formula	symmetry	case	functional	moment within spheres of topmost atoms (Mn) [μB]
MnPd2	Pnma, no. 62	(001) face, outermost layer Pd, subsurface Mn	r²SCAN	4.26